First-principles data

Ca2BiVO6 (1 1 0) [No. 36] (O-terminated, with CaO beneath, from the bulk band edges) was studied in r²SCAN, where its ionisation energy equals 5.5 eV.
Within r2SCAN+rVV10 with HSE06 band edges, Sn_Bi in alpha-Bi2O2(SeO3) (Wyckoff position 4c at (0.38, 0.25, 0.47), growth conditions giving the defect its lowest formation energy) is found to have a formation energy ΔEf with the Fermi level at the center of the bandgap of 1.54 eV.
Within r²SCAN, the (21-31) surface of La6BiO12 [R-3] (ending in O over O and 2 O) is found to have an isotropic part of the surface stress tensor (positive for tension) of 1.0 N/m.
V_Se in Sr5SeS4 [No. 12] was studied in HSE (remark: further charges may be stable), where its (2+/+) charge transition level above the VBM equals 1.60 eV, its (2+/+) charge transition level below the CBM equals 1.69 eV, its (+/0) charge transition level above the VBM equals 2.76 eV and its (+/0) charge transition level below the CBM equals 0.53 eV.
Within r²SCAN, Sr6YRh(BO3)6 (10-11) [No. 148] (terminated by half a layer of YO2, with B beneath, from the bulk band edges) is found to have a conduction band minimum below the vacuum level of 2.2 eV.
Within r2SCAN+U, Sr3YCoO6 (01-12) [No. 167] (terminated by half a layer of Co, with O beneath) is found to have a surface energy γ of 1.8 J/m2.
V_Na in Na2Te2O5 [No. 15] (8f site at (0.17, 0.01, 0.71), most favorable growth conditions for the defect) was studied in r2SCAN with HSE06 band edges (remark: further charges may be stable), where its E_form at the VBM (q = +1) equals 2.26 eV, its E_form at the VBM (q = 0) equals 1.61 eV and its E_form at the VBM (q = -1) equals 2.45 eV.
Within r2SCAN with HSE06 band edges, Al_Zn in Zn3TeS2 [No. 9] (4a site at (0, 0.08, 0)) (remark: further charges may be stable) is found to have a (+/-) charge transition level above the VBM of 2.55 eV and a (+/-) charge transition level below the CBM of 0.03 eV.
Pt3V2S8 (1 1 0) [No. 55] (Pt-terminated, with S, S and V beneath) was studied in r²SCAN, where its vertical relaxation of surface platinum (negative towards the centre of the slab) equals -0.11 Å.
Within r2SCAN with HSE06 band edges, O_i in K2NiF4-type Ca2SiO4 is found to have a (+/0) charge transition level above the VBM of 0.71 eV, a (+/0) charge transition level below the CBM of 5.42 eV, a (0/-) charge transition level above the VBM of 3.13 eV, a (0/-) charge transition level below the CBM of 2.99 eV, a (-/2-) charge transition level above the VBM of 3.15 eV and a (-/2-) charge transition level below the CBM of 2.97 eV.
Within r²SCAN, NbCoB2 (1 0 0) [No. 62] (terminated by 1.5 Co (out of 2 Co), with Nb beneath and, on the other side, terminated by 0.5 Co (out of 2 Co), with Nb, B, B, B, B, Nb, 2 Co and Nb beneath) is found to have an averaged surface energy E_surf of 3.25 J/m2 and a mean tensile surface stress averaged over in-plane directions of 2.8 N/m.
The (01-11) surface of La2CF2 [P-3m1] (ending in F over La) was studied in r²SCAN, where its isotropic part of the surface stress tensor (positive for tension) equals 1.7 N/m.
Within r²SCAN, Zr3Cr2Ga6 (0 1 1) [No. 59] (terminated by 2 Cr, with Ga beneath) is found to have an electron work function of 4.1 eV.
Li_Hg in HgCd2S3 [No. 36] was studied in HSE, where its (+/-) charge transition level above the VBM equals 0.24 eV and its (+/-) charge transition level below the CBM equals 1.38 eV.
C2H7N4NaO2 (1 1 0) [No. 62] (terminated by H (out of H4N4), with H (out of NaCHO2), C (out of CHN2), half a layer of H, HN2 (out of CHN2), NaCO2 (out of NaCHO2), H, H3N4 (out of H4N4) and H beneath, from the bulk band edges) was studied in HSE, where its conduction band minimum below the vacuum level equals 0.9 eV.
Within r2SCAN with HSE06 band edges, O_Se in enargite-type Cu3PSe4 (Wyckoff position 4b at (0.24, 0.66, 0.62), most favourable chemical potential limit for the defect) is found to have an E_form at the VBM (q = 0) of 0.97 eV and an E_form at the VBM (q = -2) of 3.27 eV.